formula & symmetry & case & functional & workfunction [eV] & lab value \\
\hline
Pt2GeSi & Pmn21 & (100) surface, 7.3 Å film & DFT (LDA) & 5.04 & - \\
BiPd(10$\bar{1}$0) surface & P6$_3$/mmc, #194 & 3.7-Å-thick slab & DFT (PBE) & 4.65 & - \\
epsilon-FeSi-type NiSi(001) surface & - & 4.5-Å-thick slab & DFT (PBE) & 4.73 & NiSi (Pnma): work function 4.84 eV \\
ordered Zr$_{0.5}$Ti$_{0.5}$Se$_2$ & P2/m, #10 & ultrathin sheet, N = 4 layers & r²SCAN+D3(BJ) & 5.45 & - \\
TaS$_2$ & - & ultrathin sheet & DFT (LDA) & 6.19 & - \\
TaWGe2Si2 & Amm2 & (010) surface, 7.0 Å film & DFT (PBEsol) & 4.40 & - \\
TiSe$_2$ & - & neutral Se-site vacancy in a sheet, 36-site supercell & DFT (r2SCAN) & 5.26 & - \\
Pd$_2$Ni$_3$(100) surface & C2/m, #12 & 11.2-Å-thick slab & DFT (PBE) & 4.84 & - \\